Simulation summary

Ga5PAs4 [Imm2]; SevenNet-0 (machine-learned potential); compression modulus: 62 GPa
Ba2UNiO6 [No. 225]; DFT-r2SCAN; calculated energy band gap: 1.36 eV
W2ReS6 [No. 8], ultrathin sheet, thickness of 2 layers; rev-vdW-DF2; cleavage energy Ecl: 0.43 J m-2
CaPd6In6 [No. 12]; r2SCAN+D3(BJ)+SOC; DOS near EF (about ±0.4 eV): 0.451 states/eV per atom
ScBr2I [No. 12]; optPBE-vdW (remark: doubtful); electron effective mass m*: 1.48 m_0
FrRb2Ag3Sb2 [No. 166], neutral Ar interstitial, pure-element reservoirs, 32-atom supercell; AM05 (remark: doubtful: it includes the strain energy of another functional's geometry); ΔEf: 1.88 eV
RuIrCo3 [Imm2], (010) surface, 5.3 Å film; BEEF-vdW (remark: doubtful: it includes the strain energy of another functional's geometry); surface energy σ: 2.69 J m-2
CaAu3Zn3 [No. 176]; DFT-r2SCAN; volume per atom: 18.3 A^3/atom